B2NP (Pmc21) (-3.6% biaxial strain in the (100) plane) was studied in GFN1-xTB (tight binding), where its calculated Eg^dir equals 2.394 eV.

ordered Pd₂Si₀.₅Ge₀.₅ (Imma) was studied in DFT-PBEsol (remark: without LO-TO splitting), where its top zone-centre optical mode equals 408 cm^-1.

Within DFT (LDA), HScTe (P6̄m2) is found to have a directional harmonic mean hole mass ⟨1/mh*⟩⁻¹ of 0.071 m_0, an arithmetic mean of the Voigt and Reuss shear moduli of 71.36 GPa, an isotropic Young's modulus in the Voigt–Reuss–Hill (VRH) scheme of 169.6 GPa, a c11 of 172.5 GPa and a c12 of 43.60 GPa.

Ga₂In₂NSb₃ (P3m1) (in the In₂Al₂NSb₃ lattice) was studied in DFT-HSE06, where its calculated E_gap equals 0.00 eV.

FHO (P2₁2₁2₁) (pressurized to 2 GPa) was studied in DD-RSH-CAM, where its calculated Eg^dir equals 11.71 eV.

Within DFT-r2SCAN, AlGaNa₂Te₄ (I4̄2m) (remark: without LO-TO splitting) is found to have a top zone-centre optical mode of 319 cm^-1.

Al₃Ir₂Mg₃Rh (P6̄2m) was studied in PET-OMAD-S (machine-learned potential), where its arithmetic mean of the Voigt and Reuss shear moduli equals 56.25 GPa, its isotropic Young's modulus in the Voigt–Reuss–Hill (VRH) scheme equals 147.0 GPa, its c11 equals 220.9 GPa, its c12 equals 110.0 GPa, its c13 equals 87.76 GPa and its c33 equals 156.3 GPa.

Within RPA@PBEsol, MnRh (Pm-3m) (remark: doubtful: it includes the strain energy of another functional's geometry) is found to have an E_form of -0.33 eV per atom.

Within DFT-HSE06, lead metaniobate (C2/m) is found to have an E_form of -2.51 eV per atom.

Within PET-MAD-S 1.6 (machine-learned potential), WPt2In (P4/mmm) is found to have an E_form of -0.30 eV per atom.

Within DFT-HSE06, AgAuHfZn (F4̄3m) (in the HfAuCuZn lattice) (remark: without LO-TO splitting) is found to have a top zone-centre optical mode of 166 cm^-1.

Within PET-MAD-S 1.6 (machine-learned potential), CN₂Ti₆Zr₃ (C2/m) (biaxially strained by +1.6% in the (001) plane) (remark: without LO-TO splitting) is found to have a top zone-centre optical mode of 619 cm^-1.

CaPd₂Sb (R3̄m) (in the SrPd₂Sb lattice) was studied in DFT-r2SCAN, where its bulk resistivity at room temperature equals 34.9 μΩ·cm.

BiCoS (Pmn2₁) was studied in DFT-PBEsol, where its mean density of states in a window of roughly ±0.2 eV centred on EF equals 0.452 states/eV per atom, its arithmetic mean of the Voigt and Reuss shear moduli equals 64.04 GPa, its isotropic Young's modulus in the Voigt–Reuss–Hill (VRH) scheme equals 162.6 GPa, its ν_VRH equals 0.270, its polycrystalline longitudinal elastic wave velocity vl equals 4.640 km/s and its polycrystalline transverse sound velocity equals 2.607 km/s.

At₃Y (Cmcm) was studied in r2SCAN+D3(BJ), where its E_form equals -1.62 eV per atom.

Within DFT-HSE06, In₄Pd₇Pt (P1̄) is found to have a mean density of states in a window of roughly ±0.4 eV centred on EF of 0.256 states/eV per atom and an enthalpy of mixing ΔH_mix from the C2/m end members Pd₂In and Pt₂In of 2.226 meV per atom.

Within MACE-MPA-0 (machine-learned potential), In4GaP5 (I-4) (-1.5% uniaxial strain along [100]) (remark: without LO-TO splitting) is found to have a top zone-centre optical mode of 328 cm^-1.

Within DFT-r2SCAN, C₂GaInMn₆ (Fm3̄m) is found to have an average volume per atom of 13.0 A^3/atom.

Be₃Se₄Zn (Amm2) was studied in PET-OMat-S (machine-learned potential), where its E_form equals -0.75 eV per atom.

HgPd₅ (Cmmm) (in the Pd₅Zn lattice) was studied in PET-OMat-S (machine-learned potential), where its lowest optical phonon frequency at Γ (imaginary shown as negative) equals 112.2 cm^-1.

In₃Ti₄W (P4/mmm) was studied in PET-OMat-S (machine-learned potential), where its bulk modulus B equals 103 GPa.

Within PET-OMAD-S (machine-learned potential), CdHg₂MgS₄ (I4̄2m) is found to have a lowest optical phonon frequency at Γ (imaginary shown as negative) of 27.66 cm^-1, a mean phonon thermal conductivity κph at a temperature of 300 K of 1.316 W m-1 K-1, a lattice thermal conductivity perpendicular to the c axis at 300 K of 1.435 W m-1 K-1, a lattice thermal conductivity parallel to c (300 K) of 1.077 W m-1 K-1 and a lattice thermal conductivity (κxx + κyy + κzz)/3 at 300 K with one isotope per element of 1.327 W m-1 K-1.

Within DFT-PBEsol, Ta3MoAsP3 (Amm2) is found to have a Debye temperature from elastic wave velocities of 459.6 K.

Within DFT-PBEsol, Li₄PbRh₄Si₃ (I4mm) is found to have a c33 of 78.82 GPa, a c44 of 7.18 GPa and a ν_VRH of 0.323.